RPBE predicts that TiRe<sub>4</sub>OsN<sub>2</sub>(0001) surface (P-3m1) has a RPBE adsorption energy of S of -1.29 eV.